Calculated properties

Compound  Space group  System  observed  Theory  Remark  E_vac − E_VBM [eV]
orthorhombic silver indium disulfide  -  (010) surface, slab thickness = 8.2 Å  -  r²SCAN+rVV10  -  6.13
beta-mercury(II) sulfide  -  (110) surface, slab thickness = 22.9 Å  HgS (phase not stated): ionisation energy = 5.9 eV (photoelectric threshold)  HSE06 hybrid DFT  -  6.07
In5P2Sb3  Imm2  (100) surface, 8.9 Å film  -  DFT (PBEsol)  -  4.82
CdMgS2  P3m1  (11-20) surface, slab thickness = 6.2 Å  -  DFT (PBE)  -  6.20
Ga2SeS  P63mc  two-dimensional structure, 1L  -  DFT-LDA  doubtful  6.10
MgK2H2F2  I4/mmm  (001) surface, slab thickness = 6.6 Å  -  PBE+D3(BJ)  -  3.99
TiO2 (titanium(IV) oxide)  P6222  (11-20) surface, slab thickness = 12.4 Å  TiO2 (anatase, I41/amd): ionisation energy = 7.3 eV (valence band maximum relative to vacuum)  HSE06 hybrid DFT  -  8.35
zinc-blende cadmium monosulfide  -  (110) surface, slab thickness = 10.5 Å  CdS (phase not stated): ionisation energy = 6.7 eV (single crystal, (110) face, 1x1 surface)  rSCAN  -  6.31
epsilon-molybdic anhydride  -  two-dimensional structure, 1L  MoO3 (Pnma): ionisation energy = 9.5 eV  WC  -  8.45
Al2InP3  Imm2  (010) surface, slab thickness = 11.9 Å  -  r2SCAN meta-GGA  -  5.79
1T-stannic sulfide  -  two-dimensional structure, 4-layer slab  SnS2 (P-3m1): ionisation energy = 6.44 eV (single crystal, 300 K, slight surface contamination, possible band bending, XPS)  optB88-vdW  -  6.71
Zn3Mg2S5  R3m  (11-20) surface, slab thickness = 5.8 Å  -  r2SCAN meta-GGA  -  6.34
Rb2BrI  P4/mmm  (110) surface, slab thickness = 17.7 Å  -  DFT (PBEsol)  -  5.74
Bi2Br5Cl  -  sheet  -  r2SCAN meta-GGA  doubtful  7.62
orthorhombic ZnSiN2  Pna21  (010) surface, 6.3 Å film  -  DFT (PBE)  -  6.04
GaS (gallium monosulfide)  R3m  two-dimensional structure, 4-layer slab  GaS (P63/mmc): ionisation energy = 6.5 eV  PBE+D4  doubtful  5.68
In2SeS  R3m  two-dimensional structure, 4-layer slab  -  PBE+D3(BJ)  doubtful  5.89
SnGeO4  P21/c  (001) surface, slab thickness = 4.9 Å  -  HSE06@PBE  -  8.67
ScAlN2  P3m1  (11-20) surface, 10.0 Å film  -  r2SCAN meta-GGA  -  4.36
AlIn4Sb5  Imm2  (100) surface, slab thickness = 6.9 Å  -  DFT (PBEsol)  -  4.70
zinc-blende AlP  F-43m  (110) surface, 11.6 Å film  -  HSE06 hybrid DFT  -  6.24
9R-zinc monosulfide  R3m  (11-20) surface, slab thickness = 7.6 Å  ZnS (phase not stated): ionisation energy = 7.5 eV (photothreshold)  HSE06 hybrid DFT  -  6.88
GaTlSeTe  R3m  two-dimensional structure, 2-layer slab  -  rev-vdW-DF2  doubtful  4.48
rutile GeO2  P42/mnm  (100) surface, 6.6 Å film  -  RPBE  -  8.33
AuBr  P42/ncm  sheet, 1 layer  -  vdW-DF-cx  -  5.44
AlTlSSe  R3m  (11-20) surface, slab thickness = 5.5 Å  -  DFT (PBE)  -  5.40
Al2PSb  P3m1  (11-20) surface, slab thickness = 14.3 Å  -  DFT-LDA  -  4.92
Ga6TeSe5  -  two-dimensional structure  -  r2SCAN meta-GGA  doubtful  5.81
LiCuClBr  P3m1  (11-20) surface, 7.8 Å film  -  r²SCAN+D3(BJ)  -  5.40
GaSe (gallium monoselenide)  -  two-dimensional structure  -  HSE03  -  6.20
α-anhydrous cadmium sulfate  Pmn21  (100) surface, slab thickness = 9.8 Å  -  r2SCAN meta-GGA  -  7.93
Mg3HgS2Se2  P3m1  (11-20) surface, slab thickness = 4.1 Å  -  HSE06@PBE  -  6.70